Formula	Symmetry	Method	Highest lattice vibrational frequency [1/cm]	First moment of the normalized phonon density of states [1/cm]	Debye temperature from the mean phonon frequency [K]	max. phononic bandgap width [1/cm]	E_ZPE [meV atom⁻¹]	Gravimetric heat capacity at constant volume (298 K) [J/(g K)]
CdAsP	I212121	r2SCAN	378	183	352	65	34.1	0.315